DFT results

[DFT-PBEsol] Si₃Ge₂Sn in No. 156: θD from the mean sound velocity = 367.9 K
[DFT-PBEsol] Li₄PH in No. 88: θD from the mean sound velocity = 470.8 K